Calculated properties

We ran r²SCAN on LaFeAl5 (P4/mmm) and found that its Al 3p electron count per atom (filled states) is 2.0 and its aluminum 3p band centre (filled states only, Fermi level at zero) is -2.98 eV.
We ran r²SCAN+U+rVV10 on Cs$_{2}$RbCr$_{2}$Cl$_{7}$ (I4/mmm) and found that its Cs 5p electron count per atom (filled states) is 6.0, its cesium 5p band centre (filled states only, Fermi level at zero) is -8.78 eV, its Rb 4p electron count per atom (filled states) is 6.0, its rubidium 4p band centre (filled states only, Fermi level at zero) is -11.19 eV, its Cr 3d electron count per atom (filled states) is 4.6 and its chromium 3d band centre (filled states only, Fermi level at zero) is -2.55 eV.